{"compound": "non-crystalline In-Zn oxide of metal composition In:Zn = 1:1", "system": "O atom (bonded to 2 In and 2 Zn; 3.74 Å from the defect) at interstitial H (charge -1; as a hydroxyl; nearest metals In at 2.6 Å, In at 2.7 Å, In at 2.7 Å, Zn at 2.9 Å and Zn at 3.1 Å)", "method": "r²SCAN", "remark": "not checked against measurements; a learned potential made the glass; metals trap two of the electrons, and in HSE06 such forms are almost never as stable as charge +1; includes a lasting rearrangement of the glass; without the cell's charged background, about 0.2 eV higher per unit of positive charge; with the core hole its sign may differ", "initial-state O 1s binding-energy shift (relative to its element's mean in the defect-free film) [eV]": 0.50, "initial-state O 1s binding-energy shift (relative to the same atom without the defect) [eV]": 0.16}
{"compound": "Li-Zr co-doped wurtzite GaN with 12.5% Li and 25% Zr on the cation sites", "system": "σ = 0, single SQS configuration, Ga₃₀Zr₁₂Li₆N₄₈", "method": "LDA", "remark": "not checked against measurements", "longitudinal sound speed along c at open circuit [km/s]": 6.30}
{"compound": "elementary step Cu(C₂H₅)* + * → Cu* + C₂H₅* on Cu(111)", "method": "harmonic transition-state theory on RPBE//rev-vdW-DF2", "log10 of the forward rate constant in s⁻¹ (200 °C)": 4.0, "log10 of the forward rate constant in s⁻¹ (300 °C)": 5.4, "log10 of the forward rate constant in s⁻¹ (400 °C)": 6.4, "log10 of the backward rate constant in s⁻¹ (300 °C, per site at unit coverages)": 11.1}
{"compound": "IrO₃ on Ir(111)", "method": "r2SCAN+rVV10//rev-vdW-DF2", "remark": "the same calculation in rev-vdW-DF2 missed its lab check on binding energies", "harmonic free energy of adsorption at 10 Pa (200 °C) [eV]": -2.19, "harmonic free energy of adsorption at 10 Pa (300 °C) [eV]": -1.91, "harmonic free energy of adsorption at 10 Pa (400 °C) [eV]": -1.63}